Simulation summary

crystal	space group	system	theory	remark	result
rhombohedral Ti₂Si₃C₅	R3m	-	SevenNet-l3i5+D3(BJ) (machine-learned potential)	-	cell volume per atom 11 Å^3/atom
CoNiCu2	P4mm	-	SevenNet-l3i5 (machine-learned potential)	-	elastic stiffness c44 102.3 GPa; VRH Poisson's ratio 0.341; speed of sound (longitudinal, polycrystalline) 5.724 km/s; transverse acoustic velocity v_T in polycrystalline form 2.813 km/s; θ_D from elastic constants 418.9 K
monoclinic ordered Ge₀.₁₈₇₅Si₀.₈₁₂₅	Cm	-1% axial strain in the [100] direction	Tersoff (force field)	-	cell volume per atom 20 Å^3/atom
Ag4VO4	I-4	+1% biaxial strain in the (100) plane	optB88-vdW	doubtful	electronic density of states near the Fermi level (within about 0.2 eV) 0.200 states/eV per atom
rhombohedral NaAsNF	R3m	-	PET-MAD-S 1.6 (machine-learned potential)	-	elastic stiffness c44 33.23 GPa; VRH Poisson's ratio 0.313; speed of sound (longitudinal, polycrystalline) 5.102 km/s; transverse acoustic velocity v_T in polycrystalline form 2.663 km/s; θ_D from elastic constants 378.7 K
monoclinic LiNbO₃ (LN)	C2/m	-	SCAN	doubtful	electron band mass 1.40 mₑ
orthorhombic Ag₂MnTlF₇	Imma	-	PBE+U	-	E_form -2.0 eV per atom
CdHg2Zn5Te8	Pm	-	PBE0@PBE	-	calculated E_gap 2.2 eV